Simulation summary

Formula	System	Theory	Remark	Result
clean W(110)	C atom (in C2H5N; bonded to 2 H and N, and to 2 W of the surface) of the adsorbed product of the step NMe2* → MeN=CH2* + H* (earlier: NMe2 is adsorbed alone), coverage 0.88 per nm²	r2SCAN+rVV10	the product may have lower forms	shortest C–H bond 1.10 Å; longest C–H bond 1.16 Å; bonded C–N distance 1.46 Å; length of the shortest bond from carbon to surface tungsten 2.25 Å; longest C–W(surf) bond length 2.47 Å; z coordinate relative to the highest non-hydrogen atom of the slab without adsorbate 1.7 Å
hydroxylated m-ZrO2(-111) at a bridging OH coverage of 4.5 nm⁻²	C atom (bonded to 3 H and C) of intact adsorbed RuCpEt(CO)2, coverage 0.75 per nm²	r2SCAN+rVV10	-	shortest C–H bond 1.09 Å; longest C–H bond 1.10 Å; r(C-C) 1.52 Å; z coordinate relative to the highest non-hydrogen atom of the slab without adsorbate 3.4 Å
clean (110) surface of GaAs	C atom (bonded to 3 H and N; one of 6 alike) of intact adsorbed HfCp(NMe2)3, coverage 0.74 per nm²	r2SCAN+rVV10	-	shortest C–H bond 1.09 Å; longest C–H bond 1.10 Å; bonded C–N distance 1.47 Å; z coordinate relative to the highest non-hydrogen atom of the slab without adsorbate 1.6 Å
clean (110) surface of InP	C atom (bonded to 3 H and N; one of 6 alike) of intact adsorbed HfCp(NMe2)3, coverage 0.68 per nm²	r2SCAN+rVV10	-	shortest C–H bond 1.09 Å; longest C–H bond 1.10 Å; bonded C–N distance 1.45 Å; z coordinate relative to the highest non-hydrogen atom of the slab without adsorbate 5.7 Å